Computed values

PdAu3In2 [C2/m] | r²SCAN | bandwidth of hyperbolic dispersion: 0.00 eV | mean interband ε″ (800–2500 nm): 50
MgV4Rh5 [P4/mmm] | r²SCAN | bandwidth of hyperbolic dispersion: 0.00 eV | mean interband ε″ (800–2500 nm): 45
Br7 Cu2 K3 [I4/mmm, no. 139] | r2SCAN+U+rVV10 | bandwidth of hyperbolic dispersion: 0.38 eV | mean interband ε″ (800–2500 nm): 6.0
HfZrAuIn [P4mm] | r²SCAN | bandwidth of hyperbolic dispersion: 0.00 eV | mean interband ε″ (800–2500 nm): 39
Mg6Ga2Al [C2/m] | r²SCAN | bandwidth of hyperbolic dispersion: 0.00 eV | mean interband ε″ (800–2500 nm): 69
HfNb6Mo2 [C2/m] | r²SCAN | bandwidth of hyperbolic dispersion: 0.00 eV | mean interband ε″ (800–2500 nm): 50
Zr4ZnGa [I422] | r²SCAN | bandwidth of hyperbolic dispersion: 0.00 eV | mean interband ε″ (800–2500 nm): 50
Ag2 Au1 Sr3 [Cmmm, no. 65] | r²SCAN | bandwidth of hyperbolic dispersion: 0.00 eV | mean interband ε″ (800–2500 nm): 4.2
Al2 Rh1 V1 [P4/mmm, no. 123] | r²SCAN | bandwidth of hyperbolic dispersion: 0.00 eV | mean interband ε″ (800–2500 nm): 22
Ga1 Mg14 Sn1 [Amm2, no. 38] | r²SCAN | bandwidth of hyperbolic dispersion: 0.00 eV | mean interband ε″ (800–2500 nm): 92
Cu4 Ni1 Zn1 [C2/m, no. 12] | r²SCAN | bandwidth of hyperbolic dispersion: 0.00 eV | mean interband ε″ (800–2500 nm): 21
Al2 Mg4 Y1 [Cmmm, no. 65] | r²SCAN | bandwidth of hyperbolic dispersion: 0.00 eV | mean interband ε″ (800–2500 nm): 38